Simulation summary

HISS + transition-state theory with a kT/h prefactor run on oxygen vacancy near the a-Hf₀.₅Zr₀.₅O₂/a-SiO₂ interface, 0.3 Å into the amorphous Hf0.5Zr0.5O2 from interface 1, total charge 0, reaction: the O vacancy + H2 → 2 H on its cations (remark: one path at one site in one model; the H2 is bound to the site; not checked against measurements) finished: zero-point-corrected log10 of the reverse reaction rate in s⁻¹ at 125 °C = -4.9, zero-point-corrected log10 of the reverse reaction rate in s⁻¹ at 400 °C = 2.6
ωB97M-V/SMD//B3LYP-D4 run on breaking of the Si-N bond by HF₂⁻(aq) in SiN_x modeled as the cluster Si(OH)₃-NH₂, no added explicit water, 1 mol L⁻¹ etchant, associative reaction path (remark: this method missed its lab check; with so few waters the separated reactants lie too high, so the etchant seems too reactive) finished: free energy of the pre-reaction complex with respect to the isolated reactants at 25 °C = -3.1 kJ mol⁻¹, Gibbs free energy change at 25 °C from the separated reactants to transition state 1 (Si-F bond-forming step) = 34.6 kJ mol⁻¹, relative free energy ΔG of the adduct IM1 at 25 °C (separated reactants taken as zero) = 11.6 kJ mol⁻¹, relative Gibbs energy of TS2 (hydrogen transfer, 25 °C, separated reactants as zero) = 45.2 kJ mol⁻¹, Gibbs free energy of the second intermediate (adduct) relative to the separated reactants at 25 °C = -17.5 kJ mol⁻¹, Gibbs free energy change from the isolated reactants to transition state 3 (silicon–nitrogen bond scission) at 25 °C = -6.6 kJ mol⁻¹
RPBE//rev-vdW-DF2 run on the reaction Al(Me-amd)Cl* → Al(Me-amd)* + Cl* on Al/Cu-terminated θ-CuAl2(101), Me-amd: N,N'-dimethylacetamidinate (remark: the top lies below the separated reactants or products) finished: intrinsic activation energy of the surface step, from the adsorbed reactant = 0.01 eV
hybrid DFT (HSE06) run on alpha-quartz SiO2 (P3221), Mg on Si's site next to S on O's site, charge -1, spin 1/2, about C1 symmetry, nucleus: O with 2 Si at 1.61 to 1.62 Å, 3.17 Å from the atom with the most spin finished: local p-channel spin population (PAW-sphere projection) = 0.011 electrons
DD-PBE0 on HSE06 geometries run on InGaZnO₄ (indium gallium zinc oxide) (P2/m, #10), W_In-N_O pair, Ga and Zn ordered in rows, charge +1, spin 1/2, on the In site with 6 O at a mean 2.19 Å and the O site with 1 Ga and 3 In at a mean 2.15 Å, about Cs symmetry, nucleus: In with 6 O at 2.15 to 2.23 Å, 3.32 Å from the atom with the most spin, mean of 2 alike (remark: sensitive to the k-mesh; the isotropic part lacks core polarization) finished: ¹¹⁵In isotropic hyperfine constant = 523 MHz, ¹¹⁵In dipolar hyperfine coupling T (A∥ = A_iso + 2T) = 6.44 MHz
PBEsol on r2SCAN geometries run on Mg on W's site in amorphous WSi2, mean over sites (remark: not checked against measurements; a learned potential made the glass; only 2 sites gave a value; sites were chosen for an easy hop of the host's atom) finished: vacancy-assisted diffusion activation energy measured from the W self-diffusion value (difference of migration barriers, less the binding to the vacancy) = -1.95 eV
hybrid DFT (HSE06) run on wurtzite GaN, Va_Ga-Sc_Ga pair, charge 0, spin 3/2, about Cs symmetry, nucleus: Ga with 4 N at 1.92 to 1.95 Å, 1.92 Å from the atom with the most spin, mean of 2 alike (remark: the isotropic part lacks core polarization) finished: gallium-69 hyperfine parameter along the principal axis of weakest coupling = -33.3 MHz, intermediate-magnitude principal value of the ⁶⁹Ga hyperfine tensor = -33.7 MHz, largest-magnitude principal value of the ⁶⁹Ga hyperfine tensor = -34.4 MHz
harmonic transition-state theory on optB88-vdW//rev-vdW-DF2 run on Si₃H₈* → SiH₃SiH₂SiH₂* + H* over Si-terminated tetragonal MoSi₂(112) in the presence of 4.0 PF₃ per nm², 1.24 nm² surface supercell (remark: the same calculation in rev-vdW-DF2 missed its lab check on clean surfaces' barriers; the layer has a lower arrangement that the search missed; the surface itself rearranges; counts from the reactant's rearranged layer; the top may be too high, as its layer is in a higher form than the reactant's; the search may have missed a lower arrangement of the layer) finished: log10(reaction probability per collision from the gas) at 300 °C, site blocking by the layer ignored = -3.1
RPBE on r2SCAN+rVV10 geometries run on short-circuited Cu(111)/wurtzite ZnO(0001)/Cu(111) capacitor, 8 cation layers thick, fcc Cu strained to match the film, abrupt interfaces, single domain (remark: the same calculation in r2SCAN+rVV10 missed its lab check; sensitive to the k-mesh; a band edge is near the Fermi level in r2SCAN+rVV10, so carriers may spill into the film; includes any change in the interface's bonding) finished: n-type SBH difference between polarization states (away from minus toward the electrode) = -0.47 eV
r2SCAN+rVV10 run on W_Hf near the amorphous HfO₂/WSe₂ monolayer heterointerface, layer: amorphous HfO₂, distance from interface 1: 3.4 Å, bonded atoms: 6 O (remark: one site in one model; one charge is only metastable; the glass itself may hold the carrier; the same calculation in HSE06 missed its lab check) finished: (0/-1) charge transition level above the VBM of monolayer WSe₂ = 1.74 eV
DFT (r2SCAN) run on TiSi (titanium silicide) (Pnma, #62), neutral Va_Si, element-rich limits at μi = μi(pure element) or where a vacancy formation energy reaches zero, other compounds neglected (remark: not checked against measurements) finished: defect formation energy (Ti-rich) = 1.21 eV, defect formation energy (Si-rich) = 2.82 eV
DFT (r2SCAN) run on amorphous mixed oxide of indium, gallium and zinc in the atomic proportions 1:2:1, O atom (bonded to 1 In, 2 Ga and 1 Zn; to 1 In and 2 Ga without the defect; 2.90 Å from the defect) at interstitial H (charge -1; as a hydroxyl; nearest metals Zn at 2.3 Å, Zn at 2.4 Å, Zn at 2.6 Å, Ga at 2.8 Å and Ga at 3.5 Å) (remark: not checked against measurements; a learned potential made the glass; metals trap two of the electrons, and in HSE06 such forms are almost never as stable as charge +1; includes a lasting rearrangement of the glass; without the cell's charged background, about 0.2 eV higher per unit of positive charge; with the core hole its sign may differ) finished: O 1s BE shift (initial state only) vs. mean O BE of the defect-free film = 0.73 eV, initial-state O 1s core-level binding energy shift relative to the same atom in the defect-free structure = 0.61 eV
hybrid DFT (HSE06) run on monoclinic HfO₂, Ti_Hf-Lu_Hf pair, charge 0, spin 1/2, about C1 symmetry, nucleus: O with 3 Hf at 2.04 to 2.18 Å, 2.74 Å from the atom with the most spin finished: isotropic ¹⁷O HFCC = -8.42 MHz, ¹⁷O dipolar hyperfine coupling T (A∥ = a_iso + 2T) = -7.55 MHz, ¹⁷O nuclear quadrupole coupling e²Qq/h = -1.37 MHz, η = 0.88, Voronoi spin population of the atom = 0.042 electrons, s-projected spin magnetization within the atom's PAW sphere = 0.001 electrons
r2SCAN+rVV10 run on rock-salt PbSe (Fm-3m), Mn on Pb's site finished: Bader charge on Mn for defect charge state q = 0 = 1.18 e
hybrid DFT (HSE06) run on a regular Si-Si bond with added F near the interface of SiO2 on Si0.75Ge0.25(001) strained to Si, 1.6 Å into the Si0.75Ge0.25 from interface 1 (remark: one site in one model; its depth differs with its charge; this method missed its lab check) finished: Fermi contact coupling of 73Ge at the atom carrying the most spin, charge state 0 = -58.4 MHz
BEEF-vdW on rescaled rev-vdW-DF2 geometries run on H at a subsurface interstitial site of the N-terminated ε-phase TaN(10-11) surface, 9.5 H/nm² adlayer (8 per cell), weakest-bound atom placed in its most stable position at most 2.15 Å beneath the surface, all others adsorbed (remark: the same calculation in rev-vdW-DF2 missed its lab check on pure metals) finished: ΔE vs. H(ads) = 0.90 eV